## BiSbO4(101) surface in I41/a
r2SCAN meta-GGA results
surface energy: 0.35 J/m2

## CdIn2S4(110) surface in Fd-3m
r2SCAN meta-GGA results
remark: may be polar
surface energy: 0.59 J/m2

## Pd4AuB in C2/m, (31-1) surface
r2SCAN meta-GGA results
surface energy: 1.54 J/m2

## ordered In0.0625Ga0.9375N(411) surface in Im-3m
r2SCAN meta-GGA results
remark: perhaps lowered by a distortion
surface energy: 1.27 J/m2

## ScIrCu(031) surface in Imma
r2SCAN meta-GGA results
surface energy: 2.00 J/m2

## La3B2N4(100) surface in Immm
r2SCAN+rVV10 results
surface energy: 1.46 J/m2

## TaMoTe4(001) surface in Pmn21
r2SCAN+D4 results
surface energy: 0.19 J/m2

## V6PdGa(221) surface in Pm-3
r2SCAN meta-GGA results
surface energy: 2.49 J/m2

## Ca3Au4(02-21) surface in R-3
r2SCAN meta-GGA results
surface energy: 0.80 J/m2

## Ca5Ni9As7(11-20) surface in P-6, spin-paired calculation
r2SCAN meta-GGA results
surface energy: 0.86 J/m2

## SrCu9Si2(312) surface in I41/amd
r2SCAN meta-GGA results
surface energy: 1.40 J/m2

## La3ZnSi3 in Cmcm, (021) surface
r2SCAN meta-GGA results
surface energy: 0.88 J/m2

## Mg4Ag2Ga5(101) surface in P2/m
r2SCAN meta-GGA results
surface energy: 0.79 J/m2

## MgHf3N(010) surface in Cmcm
r2SCAN meta-GGA results
surface energy: 1.45 J/m2

## spinel Y2CdSe4(100) surface
r2SCAN+rVV10 results
surface energy: 0.69 J/m2

## Cu2SeBr(103) surface in I-42d
r2SCAN+rVV10 results
surface energy: 0.46 J/m2

## YInTe3 in Cmc21, (010) surface
r2SCAN+rVV10 results
surface energy: 0.12 J/m2

## Hf2ZrN(100) surface in Cmmm
r2SCAN meta-GGA results
surface energy: 1.89 J/m2

## C15 ZrW2(110) surface
DFT (PBEsol) results
surface energy: 3.25 J/m2

## GdPt2Sn(10-10) surface in P63/mmc
r2SCAN meta-GGA results
surface energy: 1.37 J/m2

## Sr3Au4Al4(110) surface in I-43m
DFT (PBEsol) results
surface energy: 0.92 J/m2

## Sr2AlGe3(10-12) surface in P3m1
r2SCAN meta-GGA results
surface energy: 0.56 J/m2

## ilmenite NaNbO3(10-17) surface
DFT-LDA results
surface energy: 0.62 J/m2

## Cu2ZnSnTe2Se2 in C2, (12-1) surface
r2SCAN+rVV10 results
surface energy: 0.53 J/m2

## Pt2Bi3Te(0001) surface in P-3m1
r2SCAN+D4 results
surface energy: 0.41 J/m2

## ScZn11Al in Imm2, (110) surface
r2SCAN meta-GGA results
surface energy: 1.02 J/m2

## TbNiGe2(111) surface in Cmcm, spin-paired calculation
DFT (PBEsol) results
surface energy: 1.34 J/m2

## V2Ru in I4/mmm, (211) surface
r2SCAN meta-GGA results
surface energy: 3.29 J/m2

## Zr2TaFe8Al(0001) surface in R3m
r2SCAN meta-GGA results
surface energy: 2.13 J/m2

## Ba2CaMoO6 in Fm-3m, (110) surface
r2SCAN+rVV10 results
surface energy: 1.19 J/m2

## CaPd5(30-31) surface in P6/mmm
r2SCAN meta-GGA results
surface energy: 1.41 J/m2

## chalcopyrite ZnSnAs2(001) surface
r2SCAN+rVV10 results
surface energy: 0.88 J/m2